1. CaY3CO3 (Pm-3m, #221): r2SCAN bulk modulus K 143 GPa
2. Ta5S8 (P63/mmc, #194): r2SCAN bulk modulus K 104 GPa
3. CsKIn2Sb8 (C2, #5): r2SCAN+rVV10 bulk modulus K 17 GPa
4. YNi2CuZn2 (Cmmm, #65): PBEsol bulk modulus K 130 GPa
5. CdZnSb3As (P21/c, #14): r2SCAN bulk modulus K 43 GPa
6. YZrPd6 (P63/mmc): r2SCAN bulk modulus K 161 GPa
7. Ag2Ti2O2(AsO4)(PO4) (Pna21, #33): r2SCAN+rVV10 bulk modulus K 73 GPa
8. InAs (Pbam, #55): r2SCAN+rVV10 bulk modulus K 54 GPa [observed: InAs (phase not stated): bulk modulus 57.9 GPa (293 K, from single-crystal elastic constants)]
9. Sr4Ca5MgTe10 (R-3m, #166): r2SCAN bulk modulus K 39 GPa
10. Ti5Cd4C3 (R-3m): r2SCAN bulk modulus K 119 GPa
11. hollandite-type KIr4O8 (I4/m, #87): PBEsol bulk modulus K 123 GPa
12. TcGe2 (I4/mmm, #139): PBEsol bulk modulus K 174 GPa
13. NaCu2AsS4 (Pmn21, #31): r2SCAN bulk modulus K 58 GPa
14. V2O5 (P21/m, #11), no spin: r2SCAN+U+rVV10 bulk modulus K 58 GPa [observed: V2O5 (Pmmn): bulk modulus 50 GPa]
15. Co2TaSn (Fm-3m, #225): r2SCAN bulk modulus K 199 GPa
16. Sc2TaN3 (C2/m, #12): r2SCAN bulk modulus K 259 GPa
17. (BF3)(CF4)2(SeF4) (P1, #1): r2SCAN+D4 bulk modulus K 7 GPa
18. Er15Ga2Si14 (Immm, #71): r2SCAN+rVV10 bulk modulus K 100 GPa
19. ThTiO4 (I41/amd, #141): r2SCAN+U bulk modulus K 165 GPa
20. Y3Te4 (R-3m, #166): r2SCAN+rVV10 bulk modulus K 32 GPa
21. MgCd2GeTe2Se2 (R3m): r2SCAN+rVV10 bulk modulus K 46 GPa
22. In2SbTe (R-3m, #166): r2SCAN bulk modulus K 52 GPa
23. Ta6C5 (R-3m, #166): r2SCAN+D4 bulk modulus K 317 GPa
24. CsCuSe4 (P212121): r2SCAN+rVV10 bulk modulus K 18 GPa